Task: estimate the HSE06 hybrid DFT result for K2MnO4 (space group Pnma).
Answer: electronic permittivity 2.75, refractive index 1.66, birefringence 0.044, reflectance below the gap 0.061 and electronic polarisability 10.1 Å³ per formula unit

Task: estimate the r²SCAN+U result for knorringite (Cr2Mg3O12Si3).
Answer: magnetic moment 0.00 μB per atom

Task: estimate the r²SCAN with spin–orbit coupling result for electrons in K2TiO3 (space group Cmcm).
Answer: Seebeck coefficient at 900 K (doping 1e+18 per cm³) -756 μV/K, Seebeck coefficient at 900 K (doping 1e+19 per cm³) -558 μV/K, Seebeck coefficient at 900 K (doping 1e+20 per cm³) -360 μV/K and Seebeck coefficient at 900 K (doping 1e+21 per cm³) -167 μV/K

Q: What does r2SCAN meta-GGA give for Ca4TiN4 (space group P-1) (at 300 K)?
A: The lattice thermal conductivity is 4.7 W/(m K), the isotopically pure lattice thermal conductivity is 4.7 W/(m K), the lattice thermal conductivity in 100 nm grains is 3.5 W/(m K), the lattice thermal diffusivity is 2.2 mm²/s, the isochoric heat capacity is 2.13 MJ/(m³ K) and the heat capacity weighted anharmonic linewidth percent of frequency is 2.0.

Task: estimate the r2SCAN meta-GGA result for alpha-PbO2-type F2Mg (temp. 600 K).
Answer: lattice thermal conductivity 6.8 W/(m K), isotopically pure lattice thermal conductivity 6.9 W/(m K), lattice thermal conductivity in 100 nm grains 6.0 W/(m K), lattice thermal diffusivity 1.9 mm²/s, isochoric heat capacity 3.66 MJ/(m³ K) and heat capacity weighted anharmonic linewidth percent of frequency 2.9

Task: estimate the r²SCAN with spin–orbit coupling result for LiYbAlF6 (space group P-31c) (remark: The undoped crystal's own electrons and holes change the coefficient by 10 μV/K or more up to 10²¹ per cm³ at 300 K, up to 10²¹ at 600 K and up to 10²¹ at 900 K, and the second set's often at heavier doping and lower temperature too. Those values, of which some even have their sign reversed, hang on the overlap, and on giving electrons and holes the same relaxation time. r2SCAN can close a real gap. HSE06 gives these bands a gap of 2.28 eV; The holes are so heavy that they may hop rather than move in bands, which the calculation assumes).
Answer: undoped conductivity over relaxation time (a, 300 K) 18 ×10¹⁸ per Ω m s, undoped conductivity over relaxation time (a, 600 K) 28 ×10¹⁸ per Ω m s, undoped conductivity over relaxation time (a, 900 K) 37 ×10¹⁸ per Ω m s, undoped conductivity over relaxation time (c, 300 K) 18 ×10¹⁸ per Ω m s, undoped conductivity over relaxation time (c, 600 K) 28 ×10¹⁸ per Ω m s and undoped conductivity over relaxation time (c, 900 K) 40 ×10¹⁸ per Ω m s

Task: estimate the r²SCAN with spin–orbit coupling result for holes in SrAuScSe3 (space group P21/m) (remark: The undoped crystal's own electrons and holes change the coefficient by 10 μV/K or more up to 10¹⁹ per cm³ at 300 K, up to 10²⁰ at 600 K and up to 10²⁰ at 900 K, and the second set's often at heavier doping and lower temperature too. Those values, of which some even have their sign reversed, hang on the gap, and on giving electrons and holes the same relaxation time. r2SCAN usually makes a gap too narrow. HSE06 gives these bands a gap of 0.50 eV).
Answer: highest power factor over relaxation time (300 K) 4.9 ×10¹⁰ W/(m K² s), highest power factor over relaxation time (600 K) 9.6 ×10¹⁰ W/(m K² s) and highest power factor over relaxation time (900 K) 11 ×10¹⁰ W/(m K² s)

Task: estimate the r2SCAN meta-GGA result for O2Pr2Te (space group I4/mmm) (temp. 600 K).
Answer: cubic forces at classical thermal displacements percent of harmonic 22, four phonon percent of heat carrying phonons scattering 22 and tunnelling percent of conductivity 4